crystal; symmetry; functional; remark; highest Γ-point phonon frequency [cm-1]
orthorhombic AgRu5Y6; Immm; PET-MAD-S 1.6 (machine-learned potential); without LO-TO splitting; 204
Zr3Fe2Rh; P4/mmm; DFT-PBEsol; without LO-TO splitting; 239
tetragonal AlCu2InTe4; I-4; PET-OMat-S (machine-learned potential); without LO-TO splitting; 286
orthorhombic Co3Mn2Ta; Cmmm; DFT-PBEsol; without LO-TO splitting; 280
SrZn3; R-3m; DFT-PBEsol; without LO-TO splitting; 202
Cs5CuBi2; R-3m; DFT-PBEsol; without LO-TO splitting; 215
tetragonal FeGeHf; I4/mmm; SevenNet-0 (machine-learned potential); without LO-TO splitting; 251
tetragonal CoCu2Zr; I4/mmm; PET-OMat-S (machine-learned potential); without LO-TO splitting; 240
IrNiO4; I41md; SevenNet-l3i5 (machine-learned potential); without LO-TO splitting; 674
Y5CuTe4; I4/m; PET-OMat-S (machine-learned potential); without LO-TO splitting; 174
trigonal Cd2S2TeZn; P3m1; PET-OMAD-S+D3(BJ) (machine-learned potential); without LO-TO splitting; 313
trigonal Al2Ga3InN6; P31m; DFT-PBEsol; without LO-TO splitting; 728